Computed values

## ordered CdTe0.5Se0.25S0.25 in No. 121
r2SCAN+rVV10 results
E(VB) − E(VB−1): 0.00 eV

## Cs2PbZn2Se4 in C2/m
r2SCAN+rVV10 results
E(VB) − E(VB−1): 0.69 eV

## BaMgO2 in No. 152
r2SCAN meta-GGA results
E(VB) − E(VB−1): 0.00 eV

## C25H32F6NO2PRu in No. 1
r2SCAN+rVV10 results
E(VB) − E(VB−1): 0.02 eV

## GaAsO4 in C2221
r2SCAN meta-GGA results
E(VB) − E(VB−1): 0.00 eV

## MgGaF5 in No. 71
r2SCAN meta-GGA results
E(VB) − E(VB−1): 0.28 eV

## BiGaF6 in R-3
r2SCAN meta-GGA results
E(VB) − E(VB−1): 1.37 eV

## Rb2NaAsCl6 in No. 87
r2SCAN+rVV10 results
E(VB) − E(VB−1): 0.77 eV

## Li6Zr2O7 in No. 15
r2SCAN meta-GGA results
E(VB) − E(VB−1): 0.00 eV

## CaYAuTe3 in No. 11
r2SCAN+rVV10 results
E(VB) − E(VB−1): 0.34 eV

## Mg3(BO3)F3 in No. 176
r2SCAN meta-GGA results
E(VB) − E(VB−1): 0.00 eV

## C17H11NO in No. 2
r2SCAN+rVV10 results
E(VB) − E(VB−1): 0.00 eV

## Cs2HfO3 in No. 63
r2SCAN meta-GGA results
E(VB) − E(VB−1): 0.00 eV

## ordered Cs0.5Rb0.5AgBr2 in No. 123
r2SCAN+rVV10 results
E(VB) − E(VB−1): 0.01 eV

## BaHf15O31 in P1
r2SCAN meta-GGA results
E(VB) − E(VB−1): 0.02 eV

## Sb2TeI in No. 166
r2SCAN+rVV10 results
E(VB) − E(VB−1): 0.58 eV

## SrZnCl4 in No. 88
r2SCAN+rVV10 results
E(VB) − E(VB−1): 0.00 eV

## Li2ZnW2O8 in No. 2
r2SCAN meta-GGA results
E(VB) − E(VB−1): 0.31 eV

## ordered K0.5Na1.5AgAs in No. 6
r2SCAN meta-GGA results
E(VB) − E(VB−1): 0.07 eV

## ordered Cd0.5Zn0.5O in No. 8
r2SCAN meta-GGA results
E(VB) − E(VB−1): 0.16 eV

## Sc(NH3)Br3 in No. 2
r2SCAN+rVV10 results
E(VB) − E(VB−1): 0.03 eV

## RbNaPbCl6 in No. 149
r2SCAN+rVV10 results
E(VB) − E(VB−1): 0.00 eV

## C16H11N3 in No. 2
r2SCAN+rVV10 results
E(VB) − E(VB−1): 0.21 eV

## Ba5Al2As6 in No. 55
r2SCAN+rVV10 results
E(VB) − E(VB−1): 0.00 eV